sodium triniobate (space group #49) | r²SCAN | energy of formation -2.73 eV/atom
Li-Sn compound Li₇Sn (space group #225) | PBE | volume 18.7 Å³/atom
lithium silver barium oxide (LiAgBa₂O₄) (space group #123) | r2SCAN+rVV10 | energy of formation -1.96 eV/atom
Tl2Cu3O4 (space group C2/m) | r2SCAN+rVV10 | energy of formation -0.60 eV/atom